First-principles data

- orthorhombic MoSSe [Pnnm], nanosheet, 1 layer: DFT (LDA) electron affinity 4.15 eV
- diamond (carbon), (111) surface, 4.1 Å film, hydrogen-capped: optB88-vdW electron affinity 1.46 eV
- MgSc2SnO6, (10-10) film, about 9 Å thick (on the ordered crystal's own axes), with Al for the outermost Sc: DFT-PBEsol electron affinity 4.94 eV
- Ge3SeTe2 [P3m1], (11-20) surface, 4.1 Å film: LAK electron affinity 3.97 eV
- (101)-oriented tetragonal tristrontium aluminate surface [I4/mmm], 11.0 Å film: DFT-PBEsol electron affinity 2.18 eV
- (110)-oriented orthorhombic CdZnO₂ surface [Cmc2₁], 9.1 Å film: HSE12 (remark: doubtful: the cells may differ in a second way, such as a distortion that only some of them made, so their differences needn't come from the stated change) electron affinity 4.40 eV
- Cs4BeP2 [R-3m], (11-20) surface, 14.9 Å film: PBEsol+D3(BJ) electron affinity 1.68 eV
- (100)-oriented orthorhombic B₂NP surface [Pmn2₁], 4.3 Å film: MS0 electron affinity 4.88 eV